U2Re2C3 (C2/m) (spin polarisation off) was studied in DFT-r2SCAN, where its E_f equals -0.23 eV atom⁻¹. ScMgRhSn (F-43m) was studied in DFT-r2SCAN, where its E_f equals -0.62 eV atom⁻¹.